- OH-terminated α-cristobalite SiO₂(101) bearing 4.9 single Si–OH groups per square nanometer, surface O atom (bonded to Si, and to Sb of the adsorbate; 0.4 Å below the adsorbate-free surface's top heavy atom) beside the adsorbed product of the step O-H* + SbI3 → O-SbI2* + HI, coverage 0.61 per nm²: r2SCAN on r2SCAN+rVV10 geometries (remark: the product may have lower forms; less sure, as electrons probably drifted into a level that the hole pulls down) QTAIM charge of O in the presence of the core hole, including the hole's charge -0.86 e
- one oxygen atom introduced into the amorphous W₃₉Si₂₃N₃₈ structure, in one cell, at the highest saddle of the easiest endless path, with nearby atoms Si 1.70, Si 1.76, Si 1.83, W 2.42 Å away: DFT-r2SCAN (remark: a learned potential made the glass) Bader atomic charge q(O) -1.71 e, rough estimate of the partial volume of oxygen 10.8 Å3, maximum host-atom displacement d_max (found for silicon) 0.47 Å